Computed values

We ran HSE06 on an aluminum substitutional on titanium paired with a fluorine substitutional on oxygen in anatase (O$_{2}$Ti) (charge +1, spin 1/2, about C1 symmetry, nucleus: O with 3 Ti at 1.91 to 2.00 Å, 2.71 Å from the atom with the most spin) (remark: a lower, rearranged state exists) and found that its isotropic hyperfine interaction with the oxygen-17 nucleus is -9.02 MHz, its A$_{dip}$(¹⁷O) (A∥ = A$_{iso}$ + 2A_dip) is -6.89 MHz, its ¹⁷O C$_{Q}$ is -1.18 MHz, its quadrupolar asymmetry parameter η$_{Q}$ is 0.81, its net spin within the atom's Voronoi cell is 0.039 electrons and its local s-channel spin population (PAW-sphere projection) is 0.001 electrons. We ran LDA on polar orthorhombic (Pca21) ZrO2 ((101) film at 0% biaxial strain, uniform polarization reversal through the tetragonal structure) (remark: not checked against measurements) and found that its polarisation switching barrier is 40.2 meV per formula unit and its ferroelectric polarization P$_{s}$ along c, half of the total reversal 2P_s is 56.4 μC/cm². When a calcium substitutional on aluminum in luzonite Ga$_{0.75}$Al$_{0.25}$As in P$\bar{4}$3m (an ordered alloy) is calculated with HSE06 (remark: not converged with the cell's size; not checked against measurements), the (0/−) charge transition level above the VBM is 0.20 eV and the (0/−) charge transition level below the CBM is 1.47 eV. We ran PBEsol ΔSCF on r2SCAN+rVV10 geometries on a C atom (bonded to 3 H and C; one of 2 alike) of intact adsorbed iPrOH on a-HfO$_{2}$ (6.7 F/nm²) (coverage 0.84 per nm²) (remark: not checked against measurements; one small patch, and a learned potential made the glass; the surface is metastable, as it has a lower form; a bond of the surface opens) and found that its core-level C 1s binding-energy shift relative to C bonded to 3 H and C in gaseous iPrOH, a mean over 2 such atoms is 0.13 eV. We ran HSE06 + one-dimensional multiphonon theory on a mercury substitutional on indium in bixbyite In$_{2}$O$_{3}$ in Ia$\bar{3}$ (on the In site with 6 O neighbours at a mean 2.19 Å, net spin 0 μB at charge +1 and 1 μB at charge 0) (remark: the host also self-traps holes; such values missed their lab check badly, and real capture can be far faster) and found that its direct MPE hole capture cross section at 300 K (initial charge 0) is 3.3e-15 cm², its direct MPE hole capture cross section at 150 K (initial charge 0) is 5.1e-15 cm², its direct MPE hole capture cross section at 450 K (initial charge 0) is 2.5e-15 cm², its direct multiphonon hole capture coefficient at 300 K for the defect in charge state 0 is 1.7e-08 cm³/s and its apparent activation energy E$_{σ}$ for hole capture at charge 0, from the cross-section near 300 K is -0.02 eV. When the Mn_Cu–Cl_Cu defect pair in cubic Cu in Fm$\bar{3}$m (108-site supercell, 4.44 Å apart, on lattice sites 4.37 Å apart, sharing 2 host neighbours) is calculated with r²SCAN (remark: this method missed its lab check on indium's pairs in Cu and Ag), the binding energy (positive for attraction) is 0.012 eV. When one impact of a neutral 15 eV Ar atom on initially bare Si(100), with buckled dimers (p(2×2)), after adding 13.5 F per nm² (incident along the normal, aimed at a point 0.1 Å from the highest atom, which is F, on a line that passes 0.10 Å from F 1.0 Å above the top and 1.01 Å from Si 0.2 Å below the top, slab at 0 K, depths below the host's highest atom, negative above it) is calculated with r2SCAN molecular dynamics (remark: one trajectory, not a mean), the projectile depth in the 96.7 fs snapshot is -1.06 Å, the projectile depth in the 138 fs snapshot is -0.82 Å, the projectile depth in the 180 fs snapshot is -0.92 Å, the projectile depth in the 222 fs snapshot is -1.49 Å, the projectile depth in the 294 fs snapshot is -2.74 Å and the projectile depth in the 330 fs snapshot is -3.36 Å. We ran r²SCAN on Mn-for-Si substitution at the (211) twin boundary in C11b MoSi$_{2}$ (substituting for Si 2.0 Å from the boundary plane, one solute atom per 0.85 nm²) (remark: not checked against measurements) and found that its E$_{seg}$ vs. substitutional solute in bulk MoSi$_{2}$ (E$_{seg}$ < 0: segregation favored) is -0.32 eV.